Q: What does LC-ωPBE give for Pb4P2IBr (space group P2/m)?
A: The computed smallest direct gap is 3.396 eV.

Task: estimate the PBE0 result for Zr2HfS2Se4 (space group P3m1).
Answer: computed smallest direct gap 2.334 eV

Q: What does DD-RSH-CAM give for MgCN2 (space group Pnma)?
A: The computed smallest direct gap is 7.200 eV.

Task: estimate the PBEsol0 result for HgPdTl2Br6 (space group C2/m).
Answer: computed smallest direct gap 3.174 eV

Task: estimate the GLLB-SC result for magnesite (MgCO3) (space group R-3c) (-4.5% uniaxial strain along [1-100]).
Answer: computed smallest direct gap 8.819 eV

Q: What does PBEsol give for BaB2GeO6 (space group R-3) (-1.5% uniaxial strain along [0001])?
A: The computed smallest direct gap is 4.478 eV.

Task: estimate the LMBJ result for Mg5CdZn2O8 (space group P4/mmm) (at 2.5 GPa).
Answer: computed smallest direct gap 4.960 eV

Q: What does TM give for GaIn3Sc4O12 (space group P-1)?
A: The computed smallest direct gap is 3.132 eV.